r²SCAN predicts that the (100) surface of Hg3STe2 (Cmc21) (13.4 Å film) has a calculated direct gap Eg,dir of 0.754 eV.

HSE gives the (111) surface plane of cubic rubidium hexaiodopalladate (6.4 Å film) a calculated direct gap Eg,dir of 1.228 eV.

HISS+SOC predicts that SeTe2 (P6_3mc, No. 186) has a calculated direct gap Eg,dir of 0.577 eV.

SCAN+rVV10 predicts that an atomically thin sheet of ordered Hf0.5Ti0.5SSe (C2/m, No. 12) (2 layers) has a calculated direct gap Eg,dir of 0.286 eV.

HSE06+D3 predicts that an atomically thin sheet of lizardite (H4Mg3O9Si2) (P31m, No. 157) (1 layer) has a calculated direct gap Eg,dir of 4.832 eV.

TASK predicts that an atomically thin sheet of HfSe4Te (C2/m, No. 12) (2 layers) has a calculated direct gap Eg,dir of 1.409 eV.

r²SCAN gives the (100) surface plane of S4SnZr (P2_1, No. 4) (12.5 Å film) a calculated direct gap Eg,dir of 0.938 eV.

HSE gives a (010) film of Al2Si2O7 (about 12 Å thick (on the ordered crystal's own axes)) a calculated direct gap Eg,dir of 6.626 eV.